Computed values

compound, case, functional, remark, "VBM shift upon doping, with host-core alignment [eV]", Bloch character retained by the valence band edge [%], Si character of the VBM [%], EC(doped) − EC(undoped) with the host cores aligned [eV], spectral weight retained by the conduction band edge [%], CBM weight on Si [%]
P6₃mc phase of InN with 2.78% of its indium atoms replaced by silicon (8.9×10²⁰ cm⁻³), "periodic neutral impurities, r2SCAN lattice of the undoped host, spin-orbit coupling neglected", LAK on r²SCAN geometries, not checked against measurements, -0.026, 89, 0.1, -0.056, 98, 0.9